PET-MAD-S 1.6 (machine-learned potential) run on Ba₂CuO₃ [Immm], -0.5% uniaxial strain parallel to [001] finished: lowest optical phonon at the zone centre (negative if imaginary) = 92.17 cm⁻¹
optB88-vdW run on NiSi2 [Fm-3m], +3% uniaxial strain along [110], other dimensions held finished: lowest optical phonon at the zone centre (negative if imaginary) = 253.6 cm⁻¹
r2SCAN run on GaO [Imm2], -0.5% uniaxial strain parallel to [010] finished: lowest optical phonon at the zone centre (negative if imaginary) = 146.6 cm⁻¹, mean electronic relative permittivity = 4.099, long-wavelength refractive index (mean over directions) = 2.025
PET-OMat-S (machine-learned potential) run on Ti₄As₅ [I4/m] finished: lowest optical phonon at the zone centre (negative if imaginary) = 98.50 cm⁻¹
PET-OMat-S (machine-learned potential) run on Na₂V₂Br₅Cl [Amm2] (remark: not the ground state) finished: lowest optical phonon at the zone centre (negative if imaginary) = -61.57 cm⁻¹
GAM run on NbOsP [F-43m] finished: lowest optical phonon at the zone centre (negative if imaginary) = 233.5 cm⁻¹
PET-OMAD-S (machine-learned potential) run on Mg₃MoP₄ [Pmn2₁], under uniaxial strain of +1% in the [100] direction, other dimensions fixed finished: lowest optical phonon at the zone centre (negative if imaginary) = 51.51 cm⁻¹
PBEsol run on InGa₂AlP₄ [R3m] finished: lowest optical phonon at the zone centre (negative if imaginary) = 50.80 cm⁻¹
PBEsol run on SiGeO₄ [Cc] finished: lowest optical phonon at the zone centre (negative if imaginary) = 31.21 cm⁻¹, mean electronic relative permittivity = 2.491, long-wavelength refractive index (mean over directions) = 1.578
CAM-B3LYP run on RbSrH₂F [P4/mmm] finished: lowest optical phonon at the zone centre (negative if imaginary) = -42.76 cm⁻¹
r2SCAN run on Zr₂Ta₂SiGe [Imma], -1% (001) biaxial strain finished: lowest optical phonon at the zone centre (negative if imaginary) = 63.09 cm⁻¹
MACE-MPA-0 (machine-learned potential) run on LaAuS₂ [Pmma] finished: lowest optical phonon at the zone centre (negative if imaginary) = 30.94 cm⁻¹
PBEsol run on K₂H₂S [I4/mmm] finished: lowest optical phonon at the zone centre (negative if imaginary) = -120.8 cm⁻¹, mean electronic relative permittivity = 3.392, long-wavelength refractive index (mean over directions) = 1.842, birefringence (extraordinary less ordinary index) = 0.164
PET-OMat-S (machine-learned potential) run on Ag₂ZnSiS₂Se₂ [Fmm2], keeping the Ag₂ZnGeS₂Se₂ lattice finished: lowest optical phonon at the zone centre (negative if imaginary) = 41.56 cm⁻¹
r2SCAN run on Cu3Au-type TiIr₃, biaxially strained by +2% in the (001) plane, cell otherwise fixed finished: lowest optical phonon at the zone centre (negative if imaginary) = 115.4 cm⁻¹
r2SCAN run on MnPd2PtO6 [Cmmm], +0.75% biaxial strain in the (001) plane finished: lowest optical phonon at the zone centre (negative if imaginary) = 116.2 cm⁻¹
LDA run on MgZrRhIn [F-43m] finished: lowest optical phonon at the zone centre (negative if imaginary) = 83.88 cm⁻¹
r2SCAN run on InGa6P7 [R3m], +2% biaxial strain in the (0001) plane, other dimensions held finished: lowest optical phonon at the zone centre (negative if imaginary) = 42.42 cm⁻¹
PBEsol run on SrCa₂As₂ [P-3m1], +1.2% (0001) biaxial strain finished: lowest optical phonon at the zone centre (negative if imaginary) = 97.10 cm⁻¹, mean electronic relative permittivity = 7.590, long-wavelength refractive index (mean over directions) = 2.755, birefringence (extraordinary less ordinary index) = 0.121
PBEsol run on Pd₂ZnAl [P4/mmm] finished: lowest optical phonon at the zone centre (negative if imaginary) = 108.0 cm⁻¹
PBEsol run on CsNa₂Bi [Fm-3m] finished: lowest optical phonon at the zone centre (negative if imaginary) = 51.29 cm⁻¹
PET-MAD-S 1.6 (machine-learned potential) run on Cr₂Co [Fd-3m], -1% (111) biaxial strain finished: lowest optical phonon at the zone centre (negative if imaginary) = 138.0 cm⁻¹
r2SCAN run on Na₈SF₆ [R-3], keeping the Ag₈SF₆ lattice finished: lowest optical phonon at the zone centre (negative if imaginary) = 37.19 cm⁻¹
r2SCAN+D3(BJ) run on BaAcGaO₄ [I4mm] finished: lowest optical phonon at the zone centre (negative if imaginary) = 91.94 cm⁻¹, mean electronic relative permittivity = 4.306, long-wavelength refractive index (mean over directions) = 2.075